At the HSE06 level, a Si-on-Hf antisite defect paired with an O vacancy defect in zircon-type HfSiO4 (charge +1, spin 1/2, about Cs symmetry, nucleus: O with 2 Si at 1.65 to 1.98 Å and 1 Hf at 2.25 Å, 3.98 Å from the atom with the most spin) (remark: this charge is never the stable one) shows a ¹⁷O HFC principal value A_ii (lowest in magnitude) of -5.23 MHz, a principal component of A(¹⁷O) with the second-largest magnitude of -5.37 MHz, a ¹⁷O principal hyperfine coupling constant (largest in magnitude) of -8.32 MHz and a core spin-polarisation contribution to A_iso(¹⁷O) of 0.53 MHz.

According to HSE06, Ge substituting for Zr paired with La substituting for Zr in baddeleyite (ZrO2) (charge 0, spin 1/2, about C1 symmetry, nucleus: La with 7 O at 2.24 to 2.52 Å, part of the defect, 4.46 Å from the atom with the most spin) (remark: a lower, rearranged state exists; the isotropic part lacks core polarization) has a smallest-magnitude principal value of the ¹³⁹La hyperfine tensor of 40.6 MHz, an intermediate-magnitude principal value of the ¹³⁹La hyperfine tensor of 41.0 MHz and a principal ¹³⁹La hyperfine coupling of largest magnitude of 85.2 MHz.

At the r2SCAN+rVV10 level, the band of the Hf-N stretch of NH bonded to Hf and N (mixed with the motion of the slab's own bonds; one mode per cell) at the reacting site after the step O-HfCl3* + Me2NNH2 → O-HfCl2(NHNMe2)* + HCl (earlier: HfCl4 binds at O-H and loses Cl as HCl) on Q³ α-cristobalite SiO2(101) surface (4.9 SiOH nm⁻²) (supercell cross-section 1.6 nm²) (remark: not checked against measurements; the product may have lower forms; less sure, as it couples to atoms that were held) shows an out-of-plane IR intensity per cell of 10 km/mol.

According to r2SCAN, In substituting for Al in intermetallic ScAl (Pm-3m) (remark: not checked against measurements) has an In impurity formation energy, referenced to bulk In and bulk Al of 0.11 eV.